{"formula": "C5 Ta3 Ti1 V1", "sg": "R3m, no. 160", "case": "neutral C vacancy (site 3 of 5), cell size N_atoms = 40", "xc": "r2SCAN", "mean outward shift of the defect site's first shell of neighbours [Å]": 0.063, "largest shift of a host atom [Å]": 0.114}
{"formula": "Ca1 Hg1 P2 Sr1", "sg": "Cmc21, no. 36", "case": "neutral P-on-Hg antisite, cell size N_atoms = 30", "xc": "r2SCAN", "mean outward shift of the defect site's first shell of neighbours [Å]": -0.063, "largest shift of a host atom [Å]": 0.314}